Simulation summary

r2SCAN+rVV10 with HSE06 band edges gives orthorhombic OsP₂(010) deposited on trigonal BeF₂(101̄0) a VBM of OsP₂ relative to BeF₂ of 5.12 eV and a CBM of OsP₂ relative to BeF₂ of -4.57 eV. r2SCAN+rVV10 with HSE06 band edges predicts that cubic GeTe(100) deposited on hexagonal BN(0001) has a VBM of GeTe relative to BN of 2.55 eV and a CBM of GeTe relative to BN of -2.69 eV.